Calculated properties

At the HSE06 level, gallium vacancy near the heterointerface of pseudomorphic Al0.25Ga0.75N grown on GaN(0001) (1.6 Å into the GaN from interface 2, the N face, (000-1), of GaN against Al0.25Ga0.75N, at a site bonded to 4 N) (remark: one site in one model; this method missed its lab check) shows an isotropic HFCC (14N) of the atom with the largest spin population, charge state -1 of 18.9 MHz. At the HSE06 level, interstitial O near the interface of Al2O3 on GaN(0001) (5.4 Å into the GaN from interface 2, the N face, (000-1), of GaN against Al2O3, bonded to 4 Ga at charge +2, bonded to 2 Ga + 1 N at charge 0) (remark: one site in one model; the defect moves or rebonds away from this site; this method missed its lab check) shows an isotropic HFCC (14N) of the atom with the largest spin population, charge state +1 of 28.0 MHz. According to HSE06, missing O atom with N added, near the boundary of amorphous HfO2 on amorphous InGa3Zn2O8 (0.2 Å into the amorphous HfO2 from interface 1) (remark: one site in one model; this method missed its lab check) has an isotropic HFCC (14N) of the atom with the largest spin population, charge state +4 of 31.5 MHz.